Calculated properties

compound & space group & case & theory & strain normal to the (001) plane [%] \\
\hline
tetragonal Hg$_{3}$ZnTe$_{4}$ & P-4m2, No. 115 & -1.2% (001) biaxial strain & LDA & 1.600 \\